Calculated properties

## strained W–4Re (glide component −1%)
PBE in a virtual crystal results
remark: counted from the easy core
hard-core energy: 133 meV per b